At the PBEsol on r2SCAN+rVV10 geometries level, SrTiO₃ perovskite ((001) epilayer with -3% biaxial strain, sp. gr. I4cm, pseudocubic a ≤ b) (remark: not checked against measurements) shows a mean Z*aa(O) of -3.22 e, an average Z*bb(O) of -3.22 e and an average Born effective charge of O along the c axis of -2.77 e.
At the ωB97M-V//PBE0-D3(BJ) level, the gas-phase reaction BMe2(OiPr) → BHMe2 + Me2CO (remark: not checked against measurements) shows a one-step activation enthalpy at 298 K of 202.7 kJ mol⁻¹, a ΔG‡ (298 K, 1 bar), one step of 204 kJ mol⁻¹, a ΔG‡ (500 K, 1 bar), one step of 205 kJ mol⁻¹ and a ΔG‡ (700 K, 1 bar), one step of 205 kJ mol⁻¹.
According to HSE06, tetragonal ZrO₂ in P42/nmc with La at 6.25% and Y at 6.25% of the cation sites and O vacancies at 3.12% of the O sites for charge neutrality (fully relaxed Zr₂₈La₂Y₂O₆₂ supercell, one special quasi-random structure) (remark: the same calculation in r2SCAN+rVV10 missed its lab check) has an εr^S (static, mean) of 37.6, an ε_min^S (static, smallest principal value) of 24.4, an intermediate principal component of the static permittivity tensor (clamped) of 37.3 and a largest eigenvalue of the static dielectric tensor at fixed strain of 51.1.
At the r2SCAN+rVV10 level, the reaction AsH2C(CH3)3(g) → AsHC(CH3)3* + H* (dissociative adsorption) at two neighbouring rebonded atoms at a step's foot (bare Si and bare Si) on clean stepped Si(001)-2×1 with rebonded SB steps (4.73 nm² simulation cell) (remark: not checked against measurements; other bonds change too; the steps were kept buckled, though a level form with spins is lower in some methods) shows a pre-reaction adsorption energy, negative when bound of -1.64 eV.
According to B3LYP-D4/C-PCM, the intermediate species in Si–O bond rupture through attack of HF₂⁻ on Si(OH)₃-OSiH₃ (a molecular model of SiO₂) in aqueous medium (1 further explicit water, etchant at 1 mol/L, associative path; at this point: adduct) has a Si–O(leaving group) distance of 1.665 Å, a Si-F bond length (entering group) of 1.748 Å and an angle θ between the newly formed bond and the bond to the leaving group (LG) of 91 deg.
At the a collision-limit estimate on PBE0-D3(BJ) level, the gas-phase reaction CoCp(CO)(PEt3) → CoCp(PEt3) + CO (remark: not checked against measurements; the functionals disagree widely) shows a log10 of the upper limit to the high-pressure-limit rate constant (s⁻¹) at 200 °C of 3.8, a log10 of the upper limit to the high-pressure-limit rate constant (s⁻¹) at 300 °C of 6.6 and a log10 of the upper limit to the high-pressure-limit rate constant (s⁻¹) at 400 °C of 8.5.
According to one-shot HSE06 on r2SCAN+rVV10 orbitals and geometries, a freestanding HfO₂ membrane with (010) faces and 6 cation layers, derived from the monoclinic P21/c polymorph (clean surface) (remark: this method missed its lab check; the k-mesh can miss a band edge) has an IP (bulk VBM, average of both sides) of 9.00 eV.
At the B2GP-PLYP-D3(BJ)//ωB97X-D3(BJ) level, the gas-phase dissociative ionization e⁻ + Hf(NEtMe)4 → Hf(NEtMe)3 + NEtMe⁺ (rearranged) + 2 e⁻ (remark: not checked against measurements) shows a reaction threshold energy from thermochemistry at 0 K of 9.38 eV.